Crystal, Symmetry, Method, Volume [Å³ per atom]
iridium selenide Ir3Se8, R-3, r2SCAN meta-GGA, 20
Cs2SiTe3, C2/m, DFT (PBE), 50
titanium beryllium phosphide TiBeP, Pnma, r2SCAN meta-GGA, 12
Y-Re-Al compound YRe4Al8, I4/mmm, r2SCAN meta-GGA, 16